{"formula": "VAgRb2S4", "sg": "Fddd", "xc": "DD-RSH-CAM with spin-orbit coupling", "theoretical bandgap energy [eV]": 3.44}